According to r2SCAN+U, MnCoBi₂O₆ (C2/c) has a site moments (Co) of 2.56 μB and a site moments (Mn) of 2.75 μB.

According to r²SCAN, CrFe2Zn (Cmm2) has a site moments (Cr) of -0.55 μB and a site moments (Zn) of -0.03 μB.

At the r²SCAN level, RhFe₄W (F-43m) shows a site moments (W) of -0.79 μB, a site moments (Fe) of 2.51 μB and a site moments (Rh) of 0.47 μB.

At the r²SCAN level, Ir₂Rh₂Ni (Immm) shows a site moments (Ni) of 0.30 μB and a site moments (Ir) of 0.07 μB.

At the r²SCAN level, CoNiRh2 (I-4m2) shows a site moments (Co) of 2.28 μB and a site moments (Ni) of 0.96 μB.

According to r²SCAN, Ga₂Pd₅Fe (Pbam) has a site moments (Fe) of 3.36 μB.

At the r2SCAN+rVV10 level, PuTlRb₂Se₄ (P2/m) shows a site moments (Tl) of 0.05 μB and a site moments (Pu) of 4.52 μB.

At the r²SCAN level, CuPbCa₂F₈ (P-1) shows a site moments (Cu) of 0.76 μB.

At the r2SCAN+U level, V₂NaO₄ (C2/c) shows a site moments (V) of 1.17 μB.

At the r²SCAN level, Fe2Co (P21/m) shows a site moments (Co) of 2.03 μB.

At the r²SCAN level, CePtAl (Pnma) shows a site moments (Ce) of 0.93 μB.

According to r²SCAN, PdY₂La (Cmcm) has a site moments (La) of 0.15 μB, a site moments (Y) of 0.14 μB and a site moments (Pd) of 0.04 μB.